Calculated properties

Calculations on holes in P2S7 (P-1) with HSE06+SOC yield a Seebeck coefficient at 900 K (doping 1e+18 per cm³) of 744 μV/K, a Seebeck coefficient at 900 K (doping 1e+19 per cm³) of 546 μV/K, a Seebeck coefficient at 900 K (doping 1e+20 per cm³) of 348 μV/K and a Seebeck coefficient at 900 K (doping 1e+21 per cm³) of 159 μV/K.
Calculations on holes in SrNbO2N (Ima2) with r²SCAN+SOC (remark: The undoped crystal's own electrons and holes change the coefficient by 10 μV/K or more up to 10¹⁹ per cm³ at 900 K, and the second set's often at heavier doping and lower temperature too. Those values hang on the gap, and on giving electrons and holes the same relaxation time. r2SCAN usually makes a gap too narrow. HSE06 gives these bands a gap of 1.37 eV) yield a Seebeck coefficient at 900 K (doping 1e+18 per cm³) of 198 μV/K, a Seebeck coefficient at 900 K (doping 1e+19 per cm³) of 479 μV/K, a Seebeck coefficient at 900 K (doping 1e+20 per cm³) of 297 μV/K and a Seebeck coefficient at 900 K (doping 1e+21 per cm³) of 111 μV/K.
With r²SCAN+SOC, we obtain for holes in Sr(PF6)F (P-1) a Seebeck coefficient at 900 K (doping 1e+18 per cm³) of 793 μV/K, a Seebeck coefficient at 900 K (doping 1e+19 per cm³) of 595 μV/K, a Seebeck coefficient at 900 K (doping 1e+20 per cm³) of 397 μV/K and a Seebeck coefficient at 900 K (doping 1e+21 per cm³) of 201 μV/K.
Calculations on electrons in PtN2S2 (C2/m) with r²SCAN+SOC yield a Seebeck coefficient at 900 K (doping 1e+18 per cm³) of -825 μV/K, a Seebeck coefficient at 900 K (doping 1e+19 per cm³) of -626 μV/K, a Seebeck coefficient at 900 K (doping 1e+20 per cm³) of -428 μV/K and a Seebeck coefficient at 900 K (doping 1e+21 per cm³) of -229 μV/K.
With r²SCAN+SOC, we obtain for electrons in ZrW2O8 (P-3m1) a Seebeck coefficient at 900 K (doping 1e+18 per cm³) of -707 μV/K, a Seebeck coefficient at 900 K (doping 1e+19 per cm³) of -509 μV/K, a Seebeck coefficient at 900 K (doping 1e+20 per cm³) of -316 μV/K and a Seebeck coefficient at 900 K (doping 1e+21 per cm³) of -145 μV/K.
Calculations on electrons in layered perovskite Sr2Nb2O7 (Cmc21) with r²SCAN+SOC yield a Seebeck coefficient at 900 K (doping 1e+18 per cm³) of -706 μV/K, a Seebeck coefficient at 900 K (doping 1e+19 per cm³) of -508 μV/K, a Seebeck coefficient at 900 K (doping 1e+20 per cm³) of -314 μV/K and a Seebeck coefficient at 900 K (doping 1e+21 per cm³) of -143 μV/K.
With HSE06+SOC, we obtain for electrons in BaPt2P3 (P21/c) a Seebeck coefficient at 900 K (doping 1e+18 per cm³) of 16 μV/K, a Seebeck coefficient at 900 K (doping 1e+19 per cm³) of -151 μV/K, a Seebeck coefficient at 900 K (doping 1e+20 per cm³) of -287 μV/K and a Seebeck coefficient at 900 K (doping 1e+21 per cm³) of -111 μV/K.
With r²SCAN+SOC, we obtain for electrons in Ca2ScNbO6 (P21/c) a Seebeck coefficient at 900 K (doping 1e+18 per cm³) of -781 μV/K, a Seebeck coefficient at 900 K (doping 1e+19 per cm³) of -583 μV/K, a Seebeck coefficient at 900 K (doping 1e+20 per cm³) of -386 μV/K and a Seebeck coefficient at 900 K (doping 1e+21 per cm³) of -199 μV/K.